First-principles data

* CoPt3Al4 [Im-3m]: DFT-r2SCAN VRH Poisson's ratio 0.363, polycrystalline longitudinal elastic wave velocity vl 4.923 km s⁻¹, vt (polycrystal) 2.285 km s⁻¹, Debye temperature from elastic constants 319.1 K
* Ni5PdAgBi [Amm2]: DFT-r2SCAN VRH Poisson's ratio 0.349, polycrystalline longitudinal elastic wave velocity vl 4.504 km s⁻¹, vt (polycrystal) 2.168 km s⁻¹, Debye temperature from elastic constants 304.6 K